DFT results

Within PBEsol on HSE06 geometries, an Ir_Al center in w-aluminium nitride (charge +1, spin 1/2, about C1 symmetry, nucleus: Al with 4 N at 1.88 to 1.89 Å, 3.23 Å from the atom with the most spin) is found to have a quadrupole coupling constant C_Q(²⁷Al) of 2.72 MHz and a net spin within the atom's Voronoi cell of 0.015 electrons.
A Ga_Al-Mg_Al pair in sapphire (aluminium oxide) (charge +1, spin 1, about C1 symmetry, nucleus: Al with 6 O at 1.82 to 1.99 Å, 6.59 Å from the atom with the most spin) was studied in r2SCAN on HSE06 geometries, where its quadrupole coupling constant C_Q(²⁷Al) equals -2.54 MHz and its net spin within the atom's Voronoi cell equals -0.007 electrons.